Simulation summary

Task: estimate the HSE06 result for cubic manganese hexafluorozirconate (biaxially strained by -1% in the (001) plane).
Answer: magnetic moment 0.6 Bohr magnetons per atom

Task: estimate the r2SCAN result for TiTaMnNi (F-43m) (cell parameters taken from TiTaMnIr).
Answer: magnetic moment 0.4 Bohr magnetons per atom

Q: What does r²SCAN+SOC give for Sr8CoIrAu2 (I4/mmm)?
A: The magnetic moment is 0.1 Bohr magnetons per atom.

Q: What does mBEEF give for KRhF6 (R-3)?
A: The magnetic moment is 0.2 Bohr magnetons per atom.